Simulation summary

Task: estimate the r2SCAN result for As substituting for Sn in BaIn2Ir4Sn4 (I-42m) (1 in 12).
Answer: ΔE_sub -0.06 eV

Task: estimate the r2SCAN result for the point defect Cu(Au) in FrKAu4P2 (I-4m2) (1 in every 16 substituted).
Answer: ΔE_sub 0.32 eV

Q: What does rVV10 give for the point defect S(C) in rhombohedral graphite (C) (1 in every 50 substituted)?
A: The ΔE_sub is 3.94 eV.

Q: What does r2SCAN give for Cr substituting for Pd in L12 PdCu3 (Pm-3m) (1 in 8)?
A: The ΔE_sub is 1.05 eV.

Task: estimate the r2SCAN+D3(BJ) result for the point defect Bi(Mo) in WMoS2Te2 (P21/m) (1 in every 4 substituted).
Answer: ΔE_sub 3.54 eV

Q: What does optB88-vdW give for the point defect Si(Ge) (4-fold site) in Ca2Pd4SnGe3 (P-4m2) (1 in every 12 substituted) (remark: doubtful: it includes the strain energy of another functional's geometry)?
A: The ΔE_sub is 0.10 eV.

Q: What does MACE-MPA-0 (machine-learned potential) give for the point defect Bi(Mo) (site 2 of 2) in ZrMo2ReS8 (Pmm2) (1 in every 4 substituted) (remark: doubtful: it includes the strain energy of another functional's geometry)?
A: The ΔE_sub is 4.01 eV.

Task: estimate the r2SCAN result for Pt substituting for In in In2Si2O7 (C2/m) (1 in 6).
Answer: ΔE_sub 5.22 eV

Q: What does PBEsol give for S substituting for O (site 3 of 7) in GeSi4O10 (Cm) (1 in 20)?
A: The ΔE_sub is 3.44 eV.

Q: What does HSE06 give for the point defect Si(In) in InAl3N2P2 (Pm) (1 in every 4 substituted) (remark: doubtful: it includes the strain energy of another functional's geometry)?
A: The ΔE_sub is -0.35 eV.

Task: estimate the PBEsol result for Pb substituting for In (11-fold site) in Sc3Ni2In4 (P-6) (1 in 12).
Answer: ΔE_sub 0.37 eV

Task: estimate the OFR2 result for the point defect H(O) (next to 2 As and 1 Ru) in RuAsO4 (I41md) (1 in every 16 substituted) (remark: doubtful: it includes the strain energy of another functional's geometry).
Answer: ΔE_sub 2.62 eV

Task: estimate the MS-PBEl result for the point defect In(Nb) in Sr2AlNbO6 (Fm-3m) (1 in every 4 substituted) (remark: doubtful: it includes the strain energy of another functional's geometry).
Answer: ΔE_sub 8.75 eV

Task: estimate the r2SCAN result for Rh substituting for Ni in Ni3Sn (P63/mmc) (1 in 18).
Answer: ΔE_sub -0.12 eV

Q: What does r2SCAN give for the point defect Br(Cl) in EuBi2O4Cl (P4/mmm) (1 in every 4 substituted) (remark: doubtful: it includes the strain energy of another functional's geometry)?
A: The ΔE_sub is 0.28 eV.

Task: estimate the r2SCAN+rVV10 result for W substituting for Mg (site 1 of 2) in Mg3V2O8 (Cmce) (1 in 6).
Answer: ΔE_sub 4.55 eV

Q: What does r2SCAN give for the point defect Cd(W) (site 2 of 2) in γ-WO3 (1 in every 8 substituted) (remark: doubtful)?
A: The ΔE_sub is 12.20 eV.

Task: estimate the MACE-MPA-0 (machine-learned potential) result for the point defect Ga(Fe) in CsCl-type FeAl (1 in every 16 substituted).
Answer: ΔE_sub 0.92 eV

Task: estimate the r2SCAN+rVV10 result for Ga substituting for Mg in Ca2MgAg4Al3 (P-4m2) (1 in 4) (remark: doubtful).
Answer: ΔE_sub -0.08 eV

Task: estimate the SevenNet-l3i5 (machine-learned potential) result for the point defect Hf(La) in Sr2La2O5 (Cmce) (1 in every 8 substituted).
Answer: ΔE_sub 0.37 eV

Q: What does MS0 give for Zr substituting for Ti in 1T-TiS2 (P-3m1) (1 in 9) (remark: doubtful: it includes the strain energy of another functional's geometry)?
A: The ΔE_sub is -0.56 eV.

Task: estimate the PBEsol result for the point defect P(Ge) in stannite Cu2HgGeS4 (1 in every 4 substituted).
Answer: ΔE_sub 1.39 eV

Q: What does HSE06 give for Ge substituting for Ga in Y2Cu4GaAl3 (P-4m2) (1 in 4)?
A: The ΔE_sub is -0.08 eV.

Q: What does PET-OMat-S (machine-learned potential) give for the point defect P(Si) (site 7 of 7) in GeSi13 (Cm) (1 in every 65 substituted)?
A: The ΔE_sub is 0.06 eV.